Simulation summary

ordered In₀.₂Ga₀.₆Al₀.₂ in I4mm, tetragonal | r²SCAN | net magnetization 0.0 Bohr magnetons per atom
MgSb2O4 in P42/mbc | r²SCAN | high-frequency dielectric constant ε∞ (r2SCAN) 4.28